Simulation summary

DFT-r2SCAN predicts that the (211) Sc2Au2Sn surface [P4/mbm, No. 127] has a work function Φ of 4.01 eV.